Calculated properties

Compound	Space group	Functional	Formation energy per atom [eV atom⁻¹]	experiment
Li2Ni2CoO5	C2/m, No. 12	r²SCAN+U	-1.50	-
ThPd2Ge2	I4/mmm, No. 139	r2SCAN	-0.84	-
CsCl3	I4/mcm, No. 140	r²SCAN+rVV10	-1.31	-
ScS	P63/mmc, No. 194	r²SCAN+rVV10	-2.10	ScS (NaCl type, Fm-3m): formation enthalpy = -413 kJ/mol (298 K)
AgMoO2(PO4)	C2, No. 5	r2SCAN	-1.86	-
MgRhSeCl3	P21/m, No. 11	r²SCAN+rVV10	-1.49	-
ZnGeTe2	P3m1, No. 156	r2SCAN	-0.25	-
Zr2TcRhSb2	P-4m2, No. 115	r2SCAN	-0.68	-
AgGe2SbTe4	R3m	r2SCAN	-0.05	-
CsPt3PbBi2	R-3m, No. 166	r2SCAN	-0.13	-
Cs2Rb2HgO2	P3m1	r2SCAN	-0.91	-
RaZr4S8	R-3m	r2SCAN	-1.95	-
MgGa	P4/mmm	r2SCAN	-0.13	MgGa (I41/a): formation enthalpy = -21.07 kJ/mol (derived from measured fusion and liquid mixing enthalpies, fusion and mixing calorimetry)
YNiBN	P4/nmm, No. 129	r2SCAN	-1.21	-
Tl2BiF5	Fmm2	vdW-DF-cx	-2.06	-
IrIn3	P42/mnm, No. 136	r2SCAN	-0.27	-
K3NaH4	R-3m	r²SCAN+rVV10	-0.28	-
LuNiGe2	Cmcm, No. 63	r2SCAN	-0.63	-
NaLi4N	R-3m, No. 166	r2SCAN	-0.27	-
BaCu2Al2	I4/mmm, No. 139	PBEsol	-0.15	-
NbO2F	Cm, No. 8	r2SCAN	-3.06	-
Ba8HfSn7O24	Pm-3m, No. 221	r2SCAN	-2.62	-
SrPt2Ge2	I4/mmm, No. 139	PBE	-0.74	-
LiLaW2O8	P1, No. 1	r2SCAN	-2.73	-